At the PBEsol level, Ni3PtN (Pm-3m) shows a bulk modulus B of 261 GPa.

At the r2SCAN level, Rb2La2SSe3 (P3m1) shows a min. optical phonon freq. at Γ (imag. as negative) of 32.59 cm⁻¹, an average high-frequency dielectric constant of 4.627, a directionally averaged long-wavelength refractive index of 2.151 and a double refraction (n_e − n_o) of -0.252.

At the WC level, CdZn3S3Te (Cm) shows a computed E_g of 0.31 eV.

At the WC level, HfTaAg (P4/nmm) shows a density of states N(E) averaged over approximately E_F ± 0.2 eV of 0.835 states/eV per atom.

At the PBEsol level, PtAl4Ga (P4/mmm) shows a density of states N(E) averaged over approximately E_F ± 0.2 eV of 0.261 states/eV per atom, an isotropic shear modulus μ (Hill approximation) of 44.61 GPa, a Young's modulus (Voigt–Reuss–Hill average) of 116.8 GPa, an elastic constant C11 of 147.3 GPa, an elastic constant C12 of 81.76 GPa and an elastic constant C13 of 80.34 GPa.

At the r2SCAN level, Mn2FeAl (F-43m) shows an atomic volume of 13.4 Å³ per atom.

According to r2SCAN, Nb2S5 (C2/m) has a mean distance between the S site and its first-shell neighbors of 2.318 Å.

According to optB88-vdW, Ta3Nb3Ir2 (Pmm2) has a density of states N(E) averaged over approximately E_F ± 0.2 eV of 0.580 states/eV per atom.

At the r2SCAN level, NbVCu8 (Cmmm) shows an atomic volume of 12.3 Å³ per atom.

According to r2SCAN, 2H-Au (-1% axial strain in the [11-20] direction) has a density of states N(E) averaged over approximately E_F ± 0.2 eV of 0.277 states/eV per atom and an average v_F of 14.04 10⁵ m/s.

At the Stillinger-Weber (force field) level, Hg2Zn5S4Se3 (R3m) shows a min. optical phonon freq. at Γ (imag. as negative) of 28.66 cm⁻¹.

At the r2SCAN level, Al4SnSiSe2 (I-4) shows a min. optical phonon freq. at Γ (imag. as negative) of 86.68 cm⁻¹, an average high-frequency dielectric constant of 10.00 and a directionally averaged long-wavelength refractive index of 3.162.

At the PBEsol level, Sr4SnSi2GeO12 (P1) shows an average high-frequency dielectric constant of 3.238 and a directionally averaged long-wavelength refractive index of 1.800.

At the MACE-MPA-0 (machine-learned potential) level, Na2HgSiS3Te (Cm) shows a bulk modulus B of 15 GPa.

At the PBEsol level, BaAg2AlS4 (I222) shows an elastic Debye temperature θ_D of 256.9 K.

At the PBEsol level, In2Ga3As4Sb (Cm) (using the In2Al3As4Sb cell parameters) shows a min. optical phonon freq. at Γ (imag. as negative) of 47.08 cm⁻¹.